Simulation summary

MgCdTe2 (I-42d), (110) surface, 11.4 Å film | r²SCAN | ionization energy 5.83 eV
antifluorite Na2Te (111) surface, film 8.2 angstroms in thickness | r²SCAN | ionization energy 4.33 eV
In2TeS, 2D slab | HSE06@PBE (remark: doubtful) | ionization energy 6.00 eV
beta-Ga2O3 (100) surface (C2/m, #12), film 6.1 angstroms in thickness | LDA | ionization energy 7.50 eV